Computed values

HSE06 on r2SCAN geometries gives an O atom (neighbours Ga at 1.78 Å (which has 4 O), Ga at 1.88 Å (5 O), Zn at 2.01 Å (4 O); 2.55 Å from the defect) at an O vacancy holding one H (charge -1; as H on metal; the missing O was bonded to 1 Ga and 2 Zn; nearest metals Zn at 1.6 Å, Ga at 1.7 Å, Zn at 2.1 Å, Zn at 2.8 Å and Zn at 3.7 Å) in a-InGaZnO4 at a low density of 5.24 g/cm³ (remark: such values missed their lab check; a learned potential made the glass; it may ionize in a larger cell; metals trap two of the electrons, and in HSE06 such forms are almost never as stable as charge +1; the sign means little, as η is near 1) a nuclear quadrupole coupling constant C_Q of ¹⁷O of 3.78 MHz and an electric-field-gradient (EFG) asymmetry η of 0.91.

r²SCAN predicts that an O atom (bonded to 1 In and 2 Ga; 2.59 Å from the defect) at interstitial H (charge -1; as H on metal; nearest metals Ga at 1.6 Å, In at 2.1 Å, Ga at 2.9 Å, Ga at 3.3 Å and Ga at 3.7 Å) in amorphous In-Ga-Zn oxide (In:Ga:Zn = 2:1:1) (remark: such values missed their lab check; a learned potential made the glass; usually not the lowest form at this charge; includes a lasting rearrangement of the glass) has a nuclear quadrupole coupling constant C_Q of ¹⁷O of 4.59 MHz and an electric-field-gradient (EFG) asymmetry η of 0.77.

r²SCAN gives an O atom (bonded to 2 In and 2 Ga; 2.45 Å from the defect) at an O vacancy holding one H (charge -1; as H on metal; the missing O was bonded to 3 In and 1 Ga; nearest metals In at 1.6 Å, In at 1.7 Å, In at 2.5 Å, In at 3.3 Å and In at 3.4 Å) in amorphous InGaZnO_x (In/Ga/Zn molar ratio 4/1/1) (remark: such values missed their lab check; a learned potential made the glass; it may ionize in a larger cell; metals trap two of the electrons, and in HSE06 such forms are almost never as stable as charge +1) a nuclear quadrupole coupling constant C_Q of ¹⁷O of -2.20 MHz and an electric-field-gradient (EFG) asymmetry η of 0.37.

r²SCAN predicts that an O atom (bonded to 2 In and 1 Ga at 1.87 to 2.39 Å) in amorphous InGaZnO_x (In/Ga/Zn molar ratio 4/2/3) (defect-free, quenched sample 4) (remark: such values missed their lab check; a learned potential made the glass; the sign means little, as η is near 1) has a nuclear quadrupole coupling constant C_Q of ¹⁷O of 3.20 MHz and an electric-field-gradient (EFG) asymmetry η of 0.94.

HSE06 on r2SCAN geometries predicts that an O atom (bonded to 1 In, 2 Ga and 1 Zn; 2.87 Å from the defect) at interstitial H (charge +1; as a hydroxyl; nearest metals In at 2.3 Å, In at 2.6 Å, In at 2.7 Å, In at 2.7 Å and Ga at 3.0 Å) in amorphous InGaZnO_x (In/Ga/Zn molar ratio 2/2/1) (remark: such values missed their lab check; a learned potential made the glass; includes a lasting rearrangement of the glass) has a nuclear quadrupole coupling constant C_Q of ¹⁷O of 2.32 MHz.

r²SCAN gives an O atom (bonded to 4 In; to 3 In without the defect; 3.30 Å from the defect) at interstitial H (charge +1; as a hydroxyl; nearest metals In at 2.7 Å, In at 2.8 Å, In at 2.8 Å, Ga at 3.0 Å and In at 3.2 Å) in amorphous indium-gallium oxide (3:1 In:Ga) (remark: such values missed their lab check; a learned potential made the glass; includes a lasting rearrangement of the glass) a nuclear quadrupole coupling constant C_Q of ¹⁷O of 2.64 MHz and an electric-field-gradient (EFG) asymmetry η of 0.88.

HSE06 on r2SCAN geometries gives an O atom (bonded to 2 In and 1 Ga; 2.87 Å from the defect) at an O vacancy holding two H (charge +2; as one H on metal and a hydroxyl; the missing O was bonded to 1 In, 1 Ga and 1 Zn; nearest metals Zn at 1.7 Å, Ga at 2.0 Å, In at 2.8 Å, Zn at 3.3 Å and Zn at 3.3 Å) in amorphous InGaZnO_x (In/Ga/Zn molar ratio 5/1/6) (remark: such values missed their lab check; a learned potential made the glass) a nuclear quadrupole coupling constant C_Q of ¹⁷O of 4.65 MHz.

HSE06 on r2SCAN geometries gives an O atom (bonded to 3 Ga at 1.83 to 1.91 Å) in amorphous Ga-Zn oxide (Ga:Zn = 5:1) (defect-free, quenched sample 2) (remark: such values missed their lab check; a learned potential made the glass) a nuclear quadrupole coupling constant C_Q of ¹⁷O of 6.04 MHz.